DFT results

With PBEsol on HSE06 geometries, we obtain for In on Hf's site next to Ti on Hf's site in monoclinic HfO2 (P21/c) (charge 0, spin 1/2, about C1 symmetry, nucleus: O with 3 Hf at 2.14 to 2.22 Å and 1 Ti at 2.27 Å, 2.85 Å from the atom with the most spin) (remark: a lower, rearranged state exists) an a_iso(¹⁷O) of -1.02 MHz, an electron–nuclear dipolar coupling constant T for ¹⁷O (A∥ = A_iso + 2T) of -2.94 MHz, an e²qQ/h for ¹⁷O of -1.45 MHz and a Voronoi spin population of the atom of 0.017 electrons.